First-principles data

* ZnPdPt2O6 (No. 65), hole transport: HSE06 + spin-orbit coupling thermopower at 300 K for a doping level of 1e+18 cm⁻³ 641 μV K⁻¹, thermopower at 300 K for a doping level of 1e+19 cm⁻³ 443 μV K⁻¹, thermopower at 300 K for a doping level of 1e+20 cm⁻³ 252 μV K⁻¹, thermopower at 300 K for a doping level of 1e+21 cm⁻³ 85 μV K⁻¹
* inverse spinel Mg2TiO4 (No. 74): r²SCAN percent change in lattice parameter a per 1% change in volume 0.38, percent change in lattice parameter b per 1% change in volume 0.28, percent change in lattice parameter c per 1% change in volume 0.34